DFT results

* triclinic Sr4SnN4(110) (P-1, #2): r²SCAN+rVV10 surface energy 1.01 J m⁻²
* UNi4Pt (F-43m), (110) surface: DFT-r2SCAN surface energy 2.18 J m⁻²
* CaPd2Ga (P63/mmc), (0001) surface: DFT-r2SCAN surface energy 0.98 J m⁻²
* monoclinic Ta18WGe11(001) (C2, #5): DFT-r2SCAN surface energy 1.77 J m⁻²
* Li2WO4-IV (C2/c), (100) surface: DFT-r2SCAN surface energy 0.40 J m⁻²
* monoclinic BaNi3Si2(001) (C2/m, #12), spin-restricted: DFT-r2SCAN surface energy 0.71 J m⁻²
* CaPtAl6 (P4/mmm), (101) surface: DFT-r2SCAN surface energy 1.15 J m⁻²
* tetragonal NiRhSn4(112) (I422, #97), spin-restricted: DFT-r2SCAN surface energy 0.72 J m⁻²
* HfTaRe (P4/nmm), (001) surface: DFT-r2SCAN surface energy 1.54 J m⁻²
* Ti3N (R-3c), (11-23) surface: DFT-r2SCAN surface energy 2.23 J m⁻²
* rhombohedral Sc17VB36(10-14) (R-3m, #166): DFT-r2SCAN surface energy 3.02 J m⁻²
* orthorhombic NaTaO3 (Pnma), (110) surface: DFT-r2SCAN surface energy 1.15 J m⁻²
* hexagonal LaPt2B(10-10) (P6_222, #180): DFT-r2SCAN surface energy 1.39 J m⁻²
* realgar (tetraarsenic tetrasulfide) (P2_1/c, #14), (120) face: r²SCAN+rVV10 surface energy 0.19 J m⁻²
* orthorhombic Sm2Pd5Cu5(110) (Cmmm, #65): DFT-r2SCAN surface energy 1.48 J m⁻²
* tetragonal Ag2MgGeTe4(116) (I-42m, #121): r²SCAN+rVV10 (remark: perhaps lowered by a distortion) surface energy 0.46 J m⁻²
* ZnSnBi2 (I-42d), (102) surface: r²SCAN+rVV10 surface energy 0.55 J m⁻²
* orthorhombic YNiAg(001) (Pmma, #51), spin-restricted: DFT-r2SCAN surface energy 0.84 J m⁻²
* monoclinic Hf2MoO6(010) (P2_1/c, #14): r²SCAN+rVV10 surface energy 1.74 J m⁻²
* tetragonal MnFe4SiB2(211) (I4/mcm, #140): DFT-r2SCAN surface energy 2.42 J m⁻²
* Mn2Al2Ge (C2/m), (11-2) surface: DFT-r2SCAN surface energy 1.37 J m⁻²
* orthorhombic CoOs(101) (Pmma, #51): DFT-r2SCAN surface energy 3.03 J m⁻²
* Er2Ni12Ge7 (P-6), (11-20) surface, no spin: DFT-r2SCAN surface energy 1.73 J m⁻²
* tetragonal Ca2Pt4GaGe3(103) (P-4m2, #115): DFT-r2SCAN surface energy 0.97 J m⁻²
* monoclinic Zr2TaC2(11-1) (C2/c, #15): DFT-r2SCAN surface energy 2.36 J m⁻²
* monoclinic Sc5O2(22-1) (C2/c, #15): DFT-r2SCAN surface energy 1.20 J m⁻²
* tetragonal Sc4AgIn3(103) (P4/mmm, #123): DFT-r2SCAN surface energy 1.16 J m⁻²
* hexagonal CaZnGe(10-13) (P6_3/mmc, #194): DFT-r2SCAN surface energy 1.00 J m⁻²
* tetragonal ZrMoAl6(111) (P4/mmm, #123): DFT-r2SCAN surface energy 1.63 J m⁻²
* tetragonal Mg3ZnTe4(102) (I-42m, #121): r²SCAN+rVV10 surface energy 0.46 J m⁻²
* orthorhombic Hf6Zr3N(331) (Cmc2_1, #36): r²SCAN+rVV10 surface energy 2.20 J m⁻²
* Ca2SiS4 (Pnma), (010) surface: r²SCAN+rVV10 surface energy 0.78 J m⁻²